Calculated properties

B3LYP-D4/C-PCM predicts that the first intermediate in the aqueous cleavage of the Ge-O bond of Ge(GeH3)(OH)2-OGeH3 (a cluster model of germanium's native oxide) by H2O2 (keeping its O-O bond) (3 further explicit waters, etchant at 1 mol/L, associative path; at this point: adduct) has an interatomic distance r(Ge-O) for the bond to the departing group of 1.828 Å.
hybrid DFT (HSE06) gives a vacancy on the Ga site near the interface of SiO2 on both polar surfaces of Al0.25Ga0.75N (5.8 Å into the Al0.25Ga0.75N from interface 1, the metal face, (0001), of Al0.25Ga0.75N against SiO2, at a site bonded to 4 N) (remark: one site in one model; a metastable level; a broken-symmetry spin state; this method missed its lab check) a vertical trap level above EV of Al0.25Ga0.75N, charge state +1 → 0 of 1.32 eV, a Franck-Condon relaxation energy in charge state 0 after the vertical transition from +1 of 0.43 eV, a vertical trap level above EV of Al0.25Ga0.75N, charge state 0 → +1 of 0.29 eV, a Franck-Condon relaxation energy in charge state +1 after the vertical transition from 0 of 0.60 eV and a total mass-weighted displacement, +1/0 of 1.8 amu^½ Å.
r2SCAN ΔSCF on r2SCAN+rVV10 geometries predicts that a surface Zr atom (bonded to 6 O, and to N of the adsorbate; 1.5 Å below the adsorbate-free surface's top heavy atom) beside the adsorbed product of the step O-Zr(C5H5)(NMe2)2* → O-ZrH(C5H5)(NMe2)* + MeN=CH2 (earlier: ZrCp(NMe2)3 binds at O-H and loses NMe2 as HNMe2) on hydroxylated m-ZrO2(-111) at a bridging OH coverage of 4.5 nm⁻² (coverage 0.75 per nm²) (remark: its lab check passed, but had no case like this; the product may have lower forms; less sure for a transition metal in a compound) has an EB(Zr 3d5/2) − EB(substrate Zr 3d5/2) of -0.07 eV, an initial-state contribution to the Zr 3d5/2 core-level shift relative to the substrate peak of -0.06 eV and a relaxation contribution to the Zr 3d5/2 chemical shift with respect to the substrate peak of -0.01 eV.
rev-vdW-DF2 predicts that the elementary step Al(N(CH3)2)F* → N(CH3)2* + AlF* on Ni2Al3(10-11) (Al termination) (remark: this method puts whole depositions too far uphill) has an energy change of the surface reaction, each species adsorbed on its own of -0.21 eV.